Relaxed structures from a DFT study of Ge on Al's site at the Sb core of the 30° Shockley partial in AlSb (F-43m)

They can include metastable forms and reference structures, such as a clean host or a free molecule. Learned potentials proposed many of the starting structures, and made any amorphous part.

The defect in the dipole's cell (Al287GeSb288, net moment 1 μB), relaxed in r2SCAN:
576
Lattice="23.3494 -21.4254 1.0394 22.1577 21.4254 -0.9375 0 0 17.4789" pbc="T T T"
Sb 13.609 10.262 -0.406
Al 16.154 11.137 -0.267
Al 31.295 11.141 -0.329
Sb 18.723 6.691 -0.221
Sb 26.305 6.667 -0.181
Al 21.255 7.566 -0.181
Al 28.821 7.554 -0.239
Sb 21.229 10.24 -0.194
Sb 28.79 10.227 -0.242
Al 23.755 11.124 -0.187
Sb 16.184 13.818 -0.237
Al 18.724 14.701 -0.158
Al 26.277 14.689 -0.179
Al 26.377 3.994 -0.12
Sb 23.758 13.799 -0.147
Sb 18.794 17.377 -0.064
Sb 26.306 17.365 -0.095
Al 23.992 0.43 0.04
Al 21.333 18.283 -0.037
Sb 14.161 -0.469 0.136
Ge 16.641 0.514 0.098
Sb 19.135 -4.031 0.236
Al 14.177 -3.164 0.311
Al 29.269 -3.117 0.253
Sb 31.911 -7.556 0.42
Sb 34.464 -3.904 0.414
Al 11.692 -6.86 0.505
Al 34.443 -6.607 0.521
Sb 11.734 -4.225 0.514
Sb 9.142 -7.627 0.644
Al 6.652 -3.15 0.774
Al 37.026 -3.063 0.909
Sb 6.718 -0.457 0.931
Al 4.264 0.485 1.044
Sb 44.903 -0.462 1.167
Al 42.403 0.447 1.232
Sb 4.612 3.143 1.32
Sb 37.194 -0.404 1.367
Al 7.178 4.015 1.392
Sb 7.238 6.695 1.493
Al 37.577 4.077 1.616
Sb 37.618 6.739 1.657
Al 9.788 7.555 1.697
Sb 12.434 3.081 1.818
Sb 35.069 3.257 1.809
Al 32.582 7.615 1.804
Sb 32.564 10.275 1.832
Al 12.342 11.182 1.756
Al 14.956 4.019 1.932
Sb 14.906 6.694 1.859
Sb 30.089 6.677 1.937
Sb 17.429 10.25 1.931
Sb 10.463 -0.664 2.001
Al 30.153 4 2.002
Sb 22.516 6.663 2.011
Al 17.445 7.573 1.953
Al 25.039 7.551 2.004
Sb 25.01 10.225 1.994
Al 19.963 11.131 1.989
Al 27.529 11.112 1.951
Sb 19.98 13.808 2.03
Sb 27.524 13.784 1.987
Al 22.509 14.698 2.048
Sb 32.738 -0.45 2.119
Sb 20.046 3.098 2.05
Sb 27.646 3.105 2.067
Al 22.575 3.987 2.072
Sb 22.564 17.375 2.142
Al 25.088 18.281 2.117
Sb 25.297 -0.461 2.219
Al 27.808 0.433 2.18
Al 20.226 0.428 2.251
Al 12.847 0.462 2.26
Sb 20.402 -18.299 2.396
Al 22.921 -17.393 2.36
Sb 22.992 -14.718 2.443
Sb 22.929 -4.02 2.381
Al 25.449 -3.131 2.383
Sb 17.759 -0.558 2.389
Al 17.971 -13.81 2.508
Al 25.519 -13.825 2.453
Sb 17.976 -11.14 2.537
Sb 25.546 -11.148 2.485
Al 20.494 -10.258 2.489
Al 28.078 -10.259 2.53
Sb 20.473 -7.586 2.476
Sb 28.072 -7.582 2.502
Al 22.99 -6.693 2.454
Sb 15.381 -4.053 2.515
Sb 30.563 -4.009 2.48
Al 17.898 -3.204 2.456
Al 33.09 -3.073 2.531
Al 15.419 -6.725 2.559
Al 30.604 -6.685 2.58
Al 10.41 -3.28 2.623
Al 35.054 0.718 2.618
Sb 33.165 -11.174 2.686
Al 12.932 -10.297 2.677
Sb 12.918 -7.635 2.715
Sb 35.715 -7.547 2.737
Al 7.877 -6.756 2.843
Sb 7.895 -4.09 2.907
Al 38.266 -6.696 2.977
Al 8.177 0.458 3.004
Sb 38.326 -4.018 3.069
Al 40.889 -3.142 3.169
Sb 3.089 -0.461 3.235
Al 0.594 0.456 3.3
Sb 41.153 -0.473 3.398
Al 38.654 0.4 3.503
Sb 8.501 3.086 3.561
Sb 38.802 3.1 3.751
Al 11.075 3.917 3.938
Sb 11.073 6.621 3.911
Al 36.364 7.605 3.862
Al 33.865 4.177 4.005
Sb 33.825 6.816 3.996
Al 13.606 7.564 4.021
Sb 13.609 10.258 3.966
Al 31.306 11.135 4.038
Al 28.828 7.564 4.127
Sb 28.794 10.236 4.126
Al 16.151 11.141 4.104
Sb 16.174 13.824 4.137
Sb 16.251 3.099 4.151
Sb 31.421 3.107 4.174
Al 18.783 3.996 4.224
Al 26.376 3.994 4.243
Sb 18.719 6.673 4.152
Sb 26.313 6.669 4.185
Al 21.25 7.558 4.19
Sb 21.229 10.234 4.175
Al 23.755 11.124 4.182
Sb 23.768 13.802 4.221
Al 18.715 14.701 4.217
Al 26.29 14.695 4.189
Al 31.516 0.411 4.328
Sb 23.862 3.104 4.266
Sb 18.774 17.377 4.318
Sb 26.346 17.376 4.27
Al 21.311 18.281 4.339
Sb 21.535 -0.461 4.422
Sb 29.015 -0.46 4.41
Al 24.038 0.434 4.399
Sb 24.167 -18.291 4.539
Al 16.406 0.436 4.467
Al 19.145 -17.402 4.598
Al 26.703 -17.386 4.552
Sb 26.78 -14.71 4.641
Al 21.731 -13.828 4.637
Sb 24.258 -7.583 4.648
Sb 19.172 -4.066 4.63
Sb 26.729 -4.024 4.591
Al 21.666 -3.133 4.562
Al 29.254 -3.122 4.63
Sb 13.879 -0.476 4.571
Sb 19.213 -14.723 4.676
Al 29.319 -13.822 4.707
Sb 21.75 -11.151 4.672
Sb 29.358 -11.139 4.728
Al 16.719 -10.264 4.735
Al 24.273 -10.259 4.666
Sb 16.7 -7.597 4.728
Al 19.22 -6.728 4.679
Al 26.786 -6.697 4.673
Al 14.101 -3.148 4.682
Sb 14.212 -11.165 4.83
Al 31.898 -10.247 4.846
Sb 31.916 -7.553 4.789
Sb 34.483 -3.902 4.779
Al 11.626 -6.701 4.882
Al 34.45 -6.606 4.887
Sb 11.593 -4.003 4.897
Sb 9.13 -7.621 5.013
Al 6.714 -3.156 5.138
Sb 6.982 -0.472 5.242
Al 35.114 0.718 5.233
Al 37.067 -3.096 5.258
Al 4.451 0.454 5.376
Sb 44.825 -0.463 5.56
Al 42.325 0.448 5.638
Sb 37.43 -0.471 5.715
Sb 4.64 3.127 5.679
Al 7.194 4.005 5.742
Sb 7.247 6.688 5.85
Al 37.604 4.079 5.956
Sb 37.627 6.74 6.026
Sb 35.113 3.234 6.133
Al 9.793 7.554 6.058
Al 12.342 11.183 6.124
Sb 12.397 3.047 6.21
Sb 14.897 6.663 6.228
Al 32.576 7.626 6.208
Sb 32.563 10.284 6.216
Al 14.944 3.976 6.308
Al 30.142 4.006 6.339
Sb 30.084 6.682 6.306
Al 17.436 7.558 6.321
Sb 17.425 10.238 6.296
Al 27.529 11.107 6.322
Sb 20.077 3.113 6.426
Sb 27.637 3.107 6.436
Al 22.598 3.997 6.444
Sb 22.525 6.67 6.38
Al 25.046 7.553 6.37
Sb 25.01 10.226 6.363
Al 19.961 11.123 6.357
Sb 19.983 13.801 6.394
Sb 27.516 13.778 6.363
Al 22.511 14.696 6.413
Sb 32.956 -0.389 6.471
Sb 22.571 17.373 6.499
Al 25.095 18.285 6.471
Sb 17.764 -0.461 6.612
Sb 25.269 -0.464 6.614
Al 20.26 0.445 6.58
Al 27.768 0.434 6.583
Al 22.908 -17.392 6.733
Sb 20.385 -18.298 6.771
Sb 22.986 -14.716 6.815
Al 25.512 -13.816 6.824
Al 22.99 -6.695 6.83
Sb 15.382 -4.043 6.849
Sb 22.928 -4.022 6.762
Sb 30.588 -3.986 6.844
Al 17.882 -3.134 6.775
Al 25.447 -3.133 6.76
Al 12.663 0.429 6.808
Al 17.977 -13.808 6.876
Sb 17.978 -11.139 6.913
Sb 25.547 -11.14 6.854
Al 20.498 -10.265 6.87
Al 28.08 -10.25 6.902
Sb 20.477 -7.597 6.866
Sb 28.081 -7.57 6.871
Al 15.427 -6.717 6.911
Al 30.616 -6.668 6.947
Al 33.12 -3.037 6.887
Al 12.934 -10.296 7.013
Sb 12.925 -7.635 7.01
Sb 33.166 -11.175 7.053
Sb 35.71 -7.546 7.11
Al 7.868 -6.769 7.222
Al 10.376 -3.281 7.199
Sb 7.866 -4.108 7.315
Al 38.259 -6.692 7.359
Sb 38.307 -4.012 7.466
Sb 3.129 -0.455 7.529
Al 40.868 -3.132 7.552
Al 0.63 0.457 7.616
Al 8.004 0.486 7.559
Sb 10.37 -0.663 7.813
Sb 41.06 -0.456 7.821
Al 38.553 0.475 7.963
Sb 8.462 3.116 7.951
Sb 38.785 3.148 8.136
Al 36.361 7.613 8.229
Al 11.053 3.931 8.316
Al 33.864 4.055 8.347
Sb 11.063 6.631 8.281
Sb 13.61 10.255 8.33
Sb 33.85 6.727 8.354
Al 13.603 7.56 8.384
Al 31.293 11.137 8.411
Sb 16.272 3.115 8.527
Sb 31.386 3.135 8.532
Sb 18.727 6.685 8.521
Al 28.822 7.552 8.501
Sb 21.229 10.238 8.546
Sb 28.789 10.225 8.498
Al 16.154 11.134 8.471
Sb 16.184 13.816 8.502
Al 31.603 0.473 8.615
Sb 23.865 3.105 8.644
Al 18.796 4.013 8.591
Al 26.38 3.995 8.619
Sb 26.306 6.668 8.559
Al 21.257 7.564 8.559
Al 23.754 11.122 8.552
Sb 23.756 13.798 8.593
Al 18.724 14.699 8.581
Al 26.274 14.687 8.56
Sb 26.302 17.363 8.644
Sb 29.095 -0.45 8.746
Sb 18.794 17.375 8.675
Al 21.333 18.282 8.703
Sb 21.487 -0.454 8.803
Al 23.998 0.433 8.781
Al 16.575 0.46 8.799
Sb 24.175 -18.292 8.898
Al 26.711 -17.388 8.907
Al 21.646 -3.125 8.93
Sb 14.119 -0.487 8.877
Al 19.145 -17.396 8.977
Sb 19.212 -14.719 9.049
Sb 26.784 -14.712 9
Al 21.732 -13.829 9.012
Sb 21.758 -11.155 9.048
Al 24.279 -10.256 9.039
Sb 24.267 -7.58 9.019
Al 19.196 -6.692 9.037
Al 26.794 -6.691 9.042
Sb 19.133 -4.016 8.976
Sb 26.742 -4.015 8.96
Al 14.143 -3.169 9.045
Al 29.27 -3.116 8.994
Al 29.324 -13.832 9.069
Sb 29.359 -11.147 9.094
Al 16.707 -10.259 9.105
Sb 16.681 -7.585 9.1
Sb 14.19 -11.142 9.2
Al 31.896 -10.25 9.212
Sb 31.91 -7.555 9.158
Al 11.686 -6.87 9.243
Sb 34.463 -3.9 9.152
Al 34.441 -6.602 9.257
Sb 11.714 -4.239 9.252
Sb 9.136 -7.633 9.383
Al 6.646 -3.151 9.514
Al 37.026 -3.062 9.647
Sb 6.699 -0.457 9.673
Al 4.25 0.485 9.785
Sb 44.904 -0.463 9.907
Al 42.403 0.446 9.972
Sb 37.194 -0.403 10.106
Sb 4.608 3.143 10.058
Al 7.174 4.016 10.129
Sb 7.235 6.695 10.23
Al 37.577 4.078 10.356
Sb 37.618 6.74 10.396
Al 9.785 7.557 10.431
Sb 35.069 3.258 10.548
Al 32.584 7.617 10.544
Al 12.338 11.19 10.484
Sb 12.436 3.079 10.555
Sb 14.906 6.692 10.594
Sb 32.567 10.278 10.571
Sb 10.436 -0.67 10.74
Al 14.963 4.015 10.671
Al 30.155 4.002 10.743
Sb 30.091 6.678 10.677
Al 17.445 7.573 10.691
Al 25.045 7.556 10.744
Sb 25.012 10.229 10.734
Sb 17.429 10.25 10.669
Al 19.964 11.131 10.728
Al 27.53 11.113 10.691
Sb 27.522 13.785 10.727
Sb 20.071 3.117 10.801
Sb 27.648 3.107 10.807
Al 22.594 3.999 10.816
Sb 22.523 6.672 10.752
Sb 19.98 13.808 10.769
Al 22.509 14.698 10.789
Sb 32.739 -0.449 10.858
Al 27.809 0.435 10.921
Sb 22.564 17.375 10.882
Al 25.089 18.281 10.858
Sb 25.297 -0.459 10.962
Sb 17.729 -0.444 11.048
Al 20.235 0.449 10.987
Al 12.817 0.454 10.988
Sb 20.402 -18.3 11.136
Al 22.922 -17.395 11.1
Sb 22.928 -4.016 11.122
Al 25.45 -3.129 11.124
Sb 22.994 -14.721 11.185
Al 17.971 -13.809 11.247
Al 25.52 -13.825 11.192
Sb 25.547 -11.148 11.225
Al 20.494 -10.252 11.23
Sb 20.471 -7.579 11.216
Sb 28.073 -7.582 11.242
Al 22.991 -6.69 11.194
Sb 15.38 -4.032 11.245
Sb 30.564 -4.008 11.22
Al 17.878 -3.119 11.162
Sb 17.977 -11.138 11.277
Al 28.079 -10.259 11.27
Al 15.421 -6.709 11.296
Al 30.605 -6.685 11.32
Al 33.09 -3.072 11.27
Sb 33.163 -11.172 11.422
Al 12.935 -10.292 11.417
Al 10.402 -3.284 11.363
Al 35.055 0.719 11.357
Sb 12.922 -7.628 11.453
Sb 35.714 -7.541 11.471
Al 7.875 -6.757 11.582
Sb 7.889 -4.093 11.647
Al 38.266 -6.695 11.715
Al 8.164 0.458 11.742
Sb 38.326 -4.017 11.807
Al 40.89 -3.142 11.908
Sb 3.087 -0.462 11.98
Al 0.593 0.455 12.042
Sb 41.153 -0.473 12.138
Al 38.655 0.4 12.242
Sb 8.496 3.087 12.296
Sb 38.802 3.101 12.49
Sb 11.069 6.628 12.644
Al 36.365 7.608 12.602
Al 11.068 3.924 12.666
Al 33.865 4.178 12.745
Sb 33.826 6.817 12.736
Al 13.595 7.591 12.739
Sb 13.604 10.278 12.692
Al 16.15 11.146 12.841
Al 31.308 11.137 12.777
Sb 16.244 3.13 12.901
Sb 31.422 3.108 12.915
Sb 18.72 6.681 12.892
Sb 26.315 6.671 12.926
Al 21.253 7.562 12.93
Al 28.83 7.566 12.867
Sb 21.231 10.238 12.915
Sb 28.796 10.238 12.865
Al 23.757 11.126 12.923
Sb 16.174 13.828 12.875
Al 26.292 14.697 12.93
Sb 23.868 3.108 13.011
Al 18.783 4.006 12.964
Al 26.381 3.997 12.986
Sb 23.77 13.804 12.961
Al 18.716 14.703 12.956
Sb 26.349 17.377 13.012
Al 24.034 0.438 13.139
Al 31.517 0.412 13.068
Sb 18.775 17.379 13.058
Al 21.312 18.281 13.079
Sb 21.527 -0.454 13.163
Sb 29.016 -0.46 13.151
Al 16.389 0.467 13.188
Sb 24.167 -18.293 13.279
Al 19.145 -17.402 13.337
Al 26.702 -17.386 13.292
Sb 19.15 -4.018 13.343
Sb 26.729 -4.023 13.331
Al 21.66 -3.126 13.299
Sb 13.874 -0.469 13.296
Sb 19.213 -14.722 13.415
Sb 26.781 -14.71 13.381
Al 21.731 -13.827 13.376
Al 29.32 -13.822 13.447
Sb 21.751 -11.15 13.41
Al 24.274 -10.258 13.406
Sb 24.259 -7.582 13.387
Al 19.21 -6.693 13.403
Al 26.787 -6.697 13.412
Al 14.101 -3.14 13.416
Al 29.255 -3.122 13.37
Sb 29.359 -11.139 13.467
Al 16.72 -10.258 13.473
Sb 16.699 -7.588 13.464
Sb 31.916 -7.553 13.528
Sb 34.483 -3.902 13.518
Sb 14.213 -11.161 13.57
Al 31.899 -10.247 13.584
Al 11.628 -6.698 13.62
Al 34.451 -6.606 13.625
Sb 11.595 -4 13.635
Sb 9.132 -7.619 13.752
Al 6.717 -3.155 13.88
Al 37.067 -3.096 13.997
Sb 6.986 -0.472 13.987
Al 35.115 0.718 13.973
Al 4.454 0.454 14.119
Sb 44.825 -0.462 14.303
Al 42.326 0.449 14.379
Sb 4.641 3.128 14.419
Sb 37.431 -0.471 14.454
Al 7.195 4.006 14.481
Sb 7.248 6.688 14.589
Al 37.604 4.08 14.695
Sb 37.627 6.741 14.765
Al 9.794 7.556 14.796
Sb 12.387 3.068 14.937
Sb 35.114 3.234 14.872
Sb 14.881 6.722 14.947
Al 32.576 7.627 14.948
Al 12.341 11.185 14.862
Al 14.906 4.053 15.012
Sb 30.084 6.683 15.047
Sb 17.426 10.249 15.035
Sb 32.563 10.285 14.955
Al 30.143 4.007 15.08
Sb 22.524 6.671 15.12
Al 17.435 7.571 15.057
Al 25.046 7.554 15.11
Sb 25.012 10.228 15.103
Al 19.963 11.129 15.096
Al 27.531 11.11 15.062
Sb 19.984 13.805 15.134
Sb 27.521 13.782 15.103
Sb 32.958 -0.39 15.211
Sb 20.07 3.114 15.167
Sb 27.638 3.107 15.178
Al 22.595 3.997 15.185
Al 22.513 14.698 15.153
Sb 22.573 17.375 15.24
Al 25.097 18.286 15.212
Sb 17.748 -0.474 15.315
Al 20.249 0.447 15.324
Al 27.766 0.434 15.322
Sb 25.265 -0.464 15.353
Sb 20.385 -18.297 15.51
Al 22.909 -17.392 15.473
Sb 22.924 -4.021 15.497
Al 17.873 -3.142 15.523
Al 25.444 -3.133 15.497
Al 12.704 0.458 15.541
Sb 22.987 -14.716 15.554
Al 17.977 -13.807 15.614
Al 25.513 -13.816 15.564
Sb 25.548 -11.14 15.593
Al 20.495 -10.255 15.601
Al 28.081 -10.251 15.641
Sb 20.47 -7.583 15.589
Sb 28.082 -7.571 15.61
Al 22.989 -6.694 15.567
Sb 15.377 -4.046 15.582
Sb 30.589 -3.987 15.584
Al 33.121 -3.039 15.627
Sb 17.978 -11.137 15.65
Sb 12.923 -7.634 15.749
Al 15.426 -6.721 15.651
Al 30.617 -6.669 15.687
Sb 33.167 -11.174 15.792
Al 12.933 -10.296 15.753
Sb 35.711 -7.545 15.849
Al 10.39 -3.271 15.94
Al 7.874 -6.763 15.962
Al 38.259 -6.691 16.098
Sb 7.879 -4.101 16.055
Sb 38.307 -4.011 16.206
Al 40.868 -3.132 16.292
Sb 3.133 -0.454 16.272
Al 8.029 0.486 16.297
Al 0.633 0.458 16.358
Sb 10.41 -0.651 16.553
Sb 41.059 -0.456 16.561
Al 38.553 0.475 16.703
Sb 8.463 3.118 16.69
Sb 38.785 3.148 16.875
Sb 11.064 6.635 17.022
Al 36.36 7.612 16.968
Al 11.052 3.936 17.055
Al 33.864 4.055 17.087
Sb 33.85 6.726 17.094
Al 13.601 7.57 17.128
Sb 16.221 3.219 17.209
Sb 31.387 3.134 17.272
Al 18.777 4.019 17.321
Al 31.603 0.472 17.354
Sb 23.861 3.102 17.383
Sb 21.479 -0.459 17.542
Sb 29.095 -0.451 17.484
Sb 24.177 -18.291 17.638
Al 26.713 -17.388 17.648
Al 19.145 -17.396 17.716
Sb 26.785 -14.712 17.741
Al 21.731 -13.826 17.748
Sb 26.741 -4.016 17.697
Al 21.645 -3.131 17.669
Sb 19.212 -14.718 17.788
Al 29.326 -13.833 17.809
Sb 21.755 -11.15 17.78
Sb 29.36 -11.147 17.835
Al 16.707 -10.262 17.843
Al 24.278 -10.256 17.777
Sb 16.681 -7.59 17.838
Sb 24.266 -7.58 17.756
Al 19.198 -6.703 17.772
Al 26.793 -6.691 17.78
Sb 14.189 -11.143 17.939
Al 31.898 -10.251 17.953
